Simulation summary

m-hafnia, interstitial Ir (Ir(i)), net spin 0 μB at charge +1 and 1 μB at charge 0; HISS + one-dimensional multiphonon theory with HSE06 coupling (remark: one charge is never the lowest (negative U); the carrier changes its orbital on the way; from an extrapolated curve; near or past the s-wave limit, so it only shows fast capture; such values missed their lab check badly, and real capture can be far faster); direct multiphonon capture cross-section at 300 K (electron capture at charge +1) 4.4e-15 cm²